compound & symmetry & case & method & remark & effective mass of electrons [m_0] \\
\hline
monoclinic LaLuSi2O7 & C2 & sheared by +4.5% between the [100] and [010] axes & DFT-PBE & - & 0.55 \\
rhombohedral LaGaSc2O6 & R3 & biaxial ε_∥ = -3.6%, (10-10) plane & vdW-DF-cx & doubtful & 3.04 \\
2H-WSe2 & P63/mmc & -3% biaxial strain in the (0001) plane & DFT-PBEsol & - & 0.36 \\
tetragonal ordered Ga0.25Al0.75N & P-4m2 & - & PBEsol+D3(BJ) & - & 0.37 \\
In4Si3O12 & I-43d & - & DFT-PBE & - & 0.28 \\
hexagonal ordered W0.5Mo0.5SSe & P-6m2 & - & LDA (VWN) & - & 0.62 \\
Nowotny–Juza lithium zinc phosphide & - & ε_biax = +2% in the (001) plane, all other strains zero & DFT-PBE & doubtful: the result may have an error that comes from the set-up or the analysis & 0.33 \\
orthorhombic KAgAlF5 & Pmmm & sheared by +1.12% between the [001] and [100] axes & DFT-PBE & - & 0.65 \\